Within r2SCAN+rVV10, the etch step (*O)3Si(OH) + HF(g) + NH3(g) → (*O)3SiF + H2O(g) + NH3(g) (HF replacing OH, with NH3 as the proton's relay) on α-quartz SiO₂(101̄0) with 7.6 vicinal silanols per nm² (computational cell spanning 1.31 nm² in the surface plane) (remark: a proton is already shared or passed in the adsorbed state; the saddle covers only a later part of the step) is found to have a ZPE(TS) − ZPE(adsorbed reactant) of -0.08 eV.
The reaction SnH2* → SnH* + H* (decomposition of an adsorbed fragment; the group's H moves to a surface Ge atom that is bonded to its site) bridging neighbouring atoms of two dimers in one row (Ge and Ge) on Si(001)-2×1 surface terminated by a top layer of Ge, otherwise free of adsorbates (calculated in a cell of 2.36 square nanometers) was studied in r2SCAN+rVV10 (remark: the reference surface relaxed to a lower form), where its ΔZPE‡ equals -0.05 eV and its zero-point correction to the reaction energy equals 0.02 eV.
The reaction H2O(g) + H* → OH* + H2(g) (exchange with a surface group; the molecule's H atom bonds to the surface group's H atom, and the rest of the molecule stays on the surface) at a surface Al atom on otherwise clean AlN(10-10) (1.23 nm² cell) was studied in r2SCAN+rVV10, where its zero-point correction to Ea from the adsorbed state equals -0.10 eV, its zero-point energy correction to the transition-state energy relative to the separated reactants equals 0.01 eV, its ΔZPE_ads before reaction equals 0.11 eV and its difference in zero-point energy between the separated products and the separated reactants (products minus reactants) equals -0.11 eV.
Within r2SCAN+rVV10, the reaction H2 → H* + H* (dissociative adsorption) on bare Cu(100) (1.01 nm² cell) is found to have a zero-point correction to Ea from the adsorbed state of -0.09 eV, a zero-point energy correction to the transition-state energy relative to the separated reactants of -0.01 eV, a ΔZPE_ads before reaction of 0.07 eV and a ΔZPE of reaction (separated reactants → product) of -0.05 eV.
Within r2SCAN+rVV10, the reaction H* + H* → H2(g) (recombinative desorption) at two bonded surface atoms (Ga-H and As-H) on otherwise uncovered (110) surface of In₀.₅Ga₀.₅As (cell cross-section 1.46 nm² parallel to the surface) (remark: one random arrangement of the alloy) is found to have a ΔZPE‡ of -0.08 eV and a ΔE_ZPE of the reaction, with the products at infinite separation of -0.11 eV.
Within r2SCAN+rVV10, the reaction O-H* + GeBr4 → O-GeBr3* + HBr (first ligand exchange) on hydroxylated α-Al₂O₃(0001) surface with 15.3 nm⁻² of bridging OH (calculated in a cell of 1.37 square nanometers) (remark: the saddle covers only part of the step) is found to have a ΔE_ZPE for the forward barrier from the adsorbed state of -0.14 eV and a zero-point energy correction to the transition-state energy relative to the separated reactants of -0.13 eV.
The ligand transfer F* + Zn(C2H5)2 → C2H5* + ZnF(C2H5), which hands C2H5 to a top Al atom (originally bonded to 5 F) on a-AlF₃ (simulation cell with a 1.39 nm² cross-section parallel to the surface) was studied in r2SCAN+rVV10 (remark: one site of one small amorphous model; the saddle may be that of another motion), where its zero-point vibrational energy correction to the barrier from the adsorbed state equals -0.02 eV and its zero-point energy correction to the transition-state energy, relative to the separated reactants equals 0.00 eV.
The reaction H2O(g) → OH* + H* (dissociative adsorption; OH goes to the Ge atom and H to the Sn atom) at the two atoms of one dimer (bare Ge and bare Sn) on unpassivated, adsorbate-free Ge(001) surface, 2×1 (cell cross-section 2.56 nm² parallel to the surface) was studied in r2SCAN+rVV10, where its zero-point correction to Ea from the adsorbed state equals -0.18 eV, its zero-point energy correction to the transition-state energy relative to the separated reactants equals -0.08 eV, its ΔZPE_ads before reaction equals 0.10 eV and its ΔZPE of reaction (separated reactants → product) equals -0.04 eV.
The etch step (*F)(*PH)GaF2 → the surface without it + GaF3(g) (GaF3 leaving; once the site has reacted with 3 HF) on pristine GaP(110) surface (simulation cell with a 1.25 nm² cross-section parallel to the surface) was studied in r2SCAN+rVV10 (remark: it's only for a move to another site; the saddle may be that of another motion), where its zero-point energy correction to the barrier height equals -0.02 eV.
The reaction TiCl3* → TiCl2* + Cl* (further dissociation; following TiCl4 → TiCl3* + Cl*; the grafted Ti is bonded to three Pt of the surface) on Pt(111) clean surface (cell cross-section 1.07 nm² parallel to the surface) was studied in r2SCAN+rVV10 (remark: its electronic state is in doubt; the saddle covers only part of the step; the saddle may be that of another motion), where its ΔZPE‡ equals 0.00 eV.
The reaction O-H* + O-InCl2* → (O)2InCl* + HCl (later ligand exchange; following O-H* + InCl3 → O-InCl2* + HCl; the grafted In is bonded to one O and one OH of the surface) on hydroxylated cubic bixbyite In₂O₃(111) with 3.4 bridging OH groups per nm² (cell cross-section 1.78 nm² parallel to the surface) was studied in r2SCAN+rVV10, where its ΔZPE‡ equals -0.13 eV and its ΔE_ZPE of the reaction, with the products at infinite separation equals -0.16 eV.
Within r2SCAN+rVV10, the etch step (*Ge)2(*GeH)Ge(OCH3) + HCl(g) → (*Ge)2GeCl(OCH3) + *GeH2 (HCl breaking the Ge-Ge dimer bond) on (2×1)-reconstructed Ge(100) surface with each dimer atom capped by a single H (computational cell spanning 1.28 nm² in the surface plane) (remark: a proton is already shared or passed in the adsorbed state) is found to have a ZPE(TS) − ZPE(adsorbed reactant) of -0.11 eV and a ZPE correction to E_ads (before reaction) of 0.06 eV.
Within r2SCAN+rVV10, the reaction OH* + H2O2 → OOH* + H2O (surface group's replacement) on hydroxylated (0001) slab of hexagonal La₂O₃ bearing 10.0 OH per square nanometer of surface (cell cross-section 1.20 nm² parallel to the surface) is found to have a zero-point correction to Ea from the adsorbed state of -0.06 eV, a zero-point energy correction to the transition-state energy relative to the separated reactants of -0.02 eV and a ΔZPE_ads before reaction of 0.04 eV.
The reaction Zn(C2H5)2(g) → ZnC2H5* + C2H5* (dissociative adsorption; ZnC2H5 goes to the As atom and C2H5 to the Ga atom) at two top atoms that face each other across a trough (bare Ga and bare As) on clean (110) surface of GaAs (cell cross-section 1.35 nm² parallel to the surface) was studied in r2SCAN+rVV10, where its zero-point correction to Ea from the adsorbed state equals -0.03 eV, its zero-point energy correction to the transition-state energy relative to the separated reactants equals -0.02 eV, its ΔZPE_ads before reaction equals 0.00 eV and its ΔZPE of reaction (separated reactants → product) equals 0.02 eV.
The etch step (*Si)2SiF2 + Br2(g) → (*Si)SiBrF2 + *SiBr (Br2 breaking the Si-Si back bond; once the site has reacted with 1 F2) on Si(100)-(2×1), with one F on each dimer atom (1.18 nm² cell) was studied in r2SCAN+rVV10, where its ZPE(TS) − ZPE(adsorbed reactant) equals -0.01 eV, its ZPE correction to the transition-state energy relative to the separated reactants equals 0.00 eV, its ZPE correction to E_ads (before reaction) equals 0.01 eV and its ΔZPE of reaction, from isolated reactants to product equals 0.03 eV.
Within r2SCAN+rVV10, the etch step (*N)3SiF + CH3F(g) → (*N)2SiF2 + *N(CH3) (CH3F breaking the Si-N back bond) on amorphous Si₃N₄ surface with 4.3 F/nm² and 4.3 NH/nm² (cleavage of the 1.80 Å bond of the Si initially coordinated by F at 1.58 Å and N at 1.73, 1.77 and 1.80 Å, cell area 1.16 nm²) (remark: a structure isn't fully relaxed; one patch of a glass that a learned potential made; one site of one small amorphous model; the surface is metastable, as it has a lower form) is found to have a ZPE(TS) − ZPE(adsorbed reactant) of -0.01 eV and a ZPE correction to the transition-state energy relative to the separated reactants of 0.03 eV.
The ligand transfer O* + CH3COCl → O-CO(CH3)* + Cl*, which hands Cl to a top Mo atom (originally bonded to 6 O) on bare α-MoO3(010) (1.29 nm² cell) was studied in r2SCAN+rVV10 (remark: the slab may be too thin), where its zero-point vibrational energy correction to the barrier from the adsorbed state equals -0.02 eV, its zero-point energy correction to the transition-state energy, relative to the separated reactants equals 0.01 eV, its zero-point energy correction to the pre-reaction adsorption energy equals 0.03 eV and its ΔZPE of reaction (separated reactants → product) equals 0.06 eV.
The etch step *Hf + *OH + HCl(g) → *Hf-Cl + H2O(g) (HCl turning OH into H2O) on amorphous HfO₂ with an OH coverage of 6.7 nm⁻² (simulation cell with a 1.19 nm² cross-section parallel to the surface) was studied in r2SCAN+rVV10 (remark: one patch of a glass that a learned potential made; the saddle covers only a later part of the step), where its ΔZPE from the path's initial state to the transition state equals 0.04 eV and its zero-point energy correction to the transition-state energy, relative to the separated reactants equals 0.11 eV.
Within r2SCAN+rVV10, the ligand transfer F* + HCOOH → HCOO* + HF, which hands HCOO to a top In atom (originally bonded to 6 F) on InF3(01-12) (1.17 nm² cell) is found to have a zero-point vibrational energy correction to the barrier from the adsorbed state of -0.06 eV, a zero-point energy correction to the transition-state energy, relative to the separated reactants of -0.08 eV and a zero-point energy correction to the pre-reaction adsorption energy of -0.02 eV.
Within r2SCAN+rVV10, the ligand transfer F* + SiCl2(CH3)2 → Cl* + SiFCl(CH3)2, which hands Cl to a top Ga atom (originally bonded to 3 F and 2 O) on F-terminated β-Ga₂O₃(010) (11.6 F/nm²) (simulation cell with a 1.37 nm² cross-section parallel to the surface) (remark: the surface is metastable, as it has a lower form) is found to have a zero-point vibrational energy correction to the barrier from the adsorbed state of 0.00 eV, a zero-point energy correction to the transition-state energy, relative to the separated reactants of 0.01 eV and a zero-point energy correction to the pre-reaction adsorption energy of 0 eV.
The ligand transfer F* + Hhfac → hfac* + HF, which hands hfac to a top Sn atom (originally bonded to 6 F) on SnF4(001) (1.65 nm² cell) was studied in r2SCAN+rVV10, where its zero-point vibrational energy correction to the barrier from the adsorbed state equals -0.08 eV, its zero-point energy correction to the transition-state energy, relative to the separated reactants equals -0.05 eV, its zero-point energy correction to the pre-reaction adsorption energy equals 0.03 eV and its reaction ZPE change, ΔZPE_rxn (separated products minus separated reactants) equals -0.09 eV.
Within r2SCAN+rVV10, the reaction Si2Cl6 → SiCl3* + SiCl3* (dissociative adsorption; SiCl3 = trichlorosilyl) on bare MgO(100) (1.41 nm² cell) is found to have a ΔZPE of the activation barrier, relative to the path's initial state of -0.02 eV, a zero-point energy correction to the transition-state energy relative to the separated reactants of 0.00 eV and a ΔZPE of reaction (separated reactants → product) of 0.02 eV.
The reaction NH2* + N2H4 → NHNH2* + NH3 (surface group's replacement) on GaN(10-10), with one NH2 on each top Ga and one H on each top N (0.99 nm² cell) was studied in r2SCAN+rVV10, where its zero-point correction to Ea from the adsorbed state equals -0.08 eV, its zero-point energy correction to the transition-state energy relative to the separated reactants equals 0.00 eV, its ΔZPE_ads before reaction equals 0.08 eV and its difference in zero-point energy between the separated products and the separated reactants (products minus reactants) equals -0.05 eV.
The reaction CBr4(g) → CBr3* + Br* (dissociative adsorption; CBr3 goes to the P atom and Br to the In atom) at two bonded surface atoms (bare In and bare P) on adsorbate-free InP(111)A in its (2×2) phase (cell cross-section 1.80 nm² parallel to the surface) was studied in r2SCAN+rVV10, where its zero-point correction to Ea from the adsorbed state equals -0.03 eV, its zero-point energy correction to the transition-state energy relative to the separated reactants equals -0.02 eV, its ΔZPE_ads before reaction equals 0.01 eV and its ΔZPE of reaction (separated reactants → product) equals 0.00 eV.
Within r2SCAN+rVV10, the reaction O-H* + AlCl3 → O-AlCl2* + HCl (first ligand exchange) on monoclinic ZrO₂(1̄11) hydroxylated to 2.3 terminal OH/nm² and 2.3 bridging OH/nm², with 2.3 H₂O/nm² (calculated in a cell of 1.33 square nanometers) (remark: other bonds change too) is found to have a ΔE_ZPE for the forward barrier from the adsorbed state of -0.10 eV, a zero-point energy correction to the transition-state energy relative to the separated reactants of -0.09 eV and a ΔZPVE from isolated reactants to isolated products of -0.10 eV.
The etch step *RuO2 + *F → RuO2F(g) (the Ru is an adatom, and takes F from the terrace) on Ru(101̄0) with a terrace F density of 1.1 per nm² (simulation cell with a 0.92 nm² cross-section parallel to the surface) was studied in r2SCAN+rVV10 (remark: its electronic state is in doubt; r2SCAN+rVV10's magnetism here may be an artefact), where its zero-point energy correction to the barrier height equals 0.00 eV.
Within r2SCAN+rVV10, the etch step CH3Cl(g) → CH3 (on 3 Ti) + Cl (on 3 Ti) (CH3Cl breaking its C-Cl bond) on clean Ti(0001) surface (simulation cell with a 1.19 nm² cross-section parallel to the surface) (remark: r2SCAN+rVV10's magnetism here may be an artefact; the saddle may be that of another motion) is found to have a zero-point vibrational energy correction to the barrier from the adsorbed state of -0.01 eV and a zero-point energy correction to the transition-state energy, relative to the separated reactants of 0.01 eV.